r²SCAN gives C on N's site next to Mg on B's site in BN [F-43m] (charge 0, C3v symmetry, atom: the defect's C, with 3 B and 1 Mg as neighbours) a single-atom (Einstein) wavenumber (stiffest axis, with all other atoms held) of 938 cm-1, a single-atom (Einstein) wavenumber (middle axis, with all other atoms held) of 919 cm-1 and a single-atom (Einstein) wavenumber (softest axis, with all other atoms held) of 888 cm-1. r²SCAN predicts that the point defect N_i in cubic C [No. 227] (charge 0, C2v symmetry, atom: the defect's N, with 3 C as neighbours) has a single-atom (Einstein) wavenumber (stiffest axis, with all other atoms held) of 1441 cm-1, a single-atom (Einstein) wavenumber (middle axis, with all other atoms held) of 1165 cm-1 and a single-atom (Einstein) wavenumber (softest axis, with all other atoms held) of 469 cm-1. r²SCAN predicts that the W_Hf–O_i center in HfZrO4 [No. 7] (polar orthorhombic phase, Hf and Zr in alternate (001) planes, charge +2, at a 3-fold site of O, C1 symmetry, atom: the defect's O, with 1 O, 2 Zr and 1 Hf as neighbours) has a single-atom (Einstein) wavenumber (stiffest axis, with all other atoms held) of 702 cm-1, a single-atom (Einstein) wavenumber (middle axis, with all other atoms held) of 551 cm-1 and a single-atom (Einstein) wavenumber (softest axis, with all other atoms held) of 302 cm-1. HSE06 at r²SCAN's lattice gives the Si_Al–Va_O center in θ-Al2O3 (charge +1, at a 3-fold site of O, C1 symmetry, atom: the defect's Si, with 3 O as neighbours) a single-atom (Einstein) wavenumber (stiffest axis, with all other atoms held) of 573 cm-1. r²SCAN predicts that the Al_Hf–H_i center in polar orthorhombic HfO2 [No. 29] (charge 0, C1 symmetry, atom: the defect's H, with 1 O and 1 Hf as neighbours) has a single-atom (Einstein) wavenumber (stiffest axis, with all other atoms held) of 3358 cm-1, a single-atom (Einstein) wavenumber (middle axis, with all other atoms held) of 1076 cm-1 and a single-atom (Einstein) wavenumber (softest axis, with all other atoms held) of 608 cm-1. r²SCAN predicts that the S_C–N_i center in 4H-SiC (4H polytype, charge -1, Cs symmetry, atom: the defect's N, with 4 Si as neighbours) has a single-atom (Einstein) wavenumber (stiffest axis, with all other atoms held) of 871 cm-1, a single-atom (Einstein) wavenumber (middle axis, with all other atoms held) of 745 cm-1 and a single-atom (Einstein) wavenumber (softest axis, with all other atoms held) of 650 cm-1.